Computed values

GeTeO4 (space group Cmmm) was studied in DFT (PBE), where its lowest ω_opt(Γ) (< 0 if imaginary) equals 88.85 cm-1.
A nanosheet of Bi2Te3 was studied in PBE+D4, where its IP equals 5.37 eV.
Within MACE-MPA-0 (machine-learned potential), RuTiCa2O6 (space group I4/m) is found to have a lowest ω_opt(Γ) (< 0 if imaginary) of -111.0 cm-1.
Within hybrid DFT (HSE06), MgGe3Zn2O6 (space group P3m1) (on the lattice of MgSn3Zn2O6) is found to have a computed lowest direct band-gap energy E_dir of 2.173 eV.
Within DFT (PBE), GaAl2AsSb2 (space group P3m1) (-2% biaxial strain in the (11-20) plane) is found to have a volume per atom of 27.1 Å^3/atom.
Within MACE-MPA-0 (machine-learned potential), Ca5OS4 (space group I4/mmm) is found to have a formation energy per atom of -2.24 eV per atom.
Within DFT (PBEsol), Sn2Cu3Ag3 (space group Pmm2) (-2% (001) biaxial strain) (remark: doubtful) is found to have a strain energy per atom of 4.801 meV/atom.
NiRuSi4 (space group R-3m) was studied in DFT (PBEsol), where its incompressibility equals 166 GPa.
Within DFT (r2SCAN), PdMn2SSe2 (space group P3m1) (remark: doubtful: it includes the strain energy of another functional's geometry) is found to have a formation energy per atom of -0.65 eV per atom.
Within DFT (PBE), ZrCl2 (space group Fm-3m) is found to have a mean density of states in a window of roughly ±0.2 eV centred on EF of 1.720 states/eV per atom and an average Fermi velocity of 1.568 10⁵ m/s.
Cr2S3 (space group R-3) (+0.8% uniaxial strain along [0001]) was studied in DFT (LDA), where its magnetic moment per atom equals 0.00 Bohr magnetons per atom.
Within DFT (LDA), ordered AlTe0.25Se0.5S0.25 (space group P3m1) is found to have a formation energy per atom of -0.62 eV per atom.
PbRbI2Br (space group Pmmm) (at 6 GPa) was studied in PBE0@PBE, where its computed E_gap equals 2.31 eV.
Ta7Co6 (space group R-3m) was studied in EAM (force field), where its volume per atom equals 14.6 Å^3/atom.
Within MACE-MPA-0 (machine-learned potential), AlNbN (space group P31m) is found to have a volume per atom of 12.2 Å^3/atom.
Within rVV10, SnTiBa2O6 (space group P4/mmm) is found to have a volume per atom of 13.9 Å^3/atom.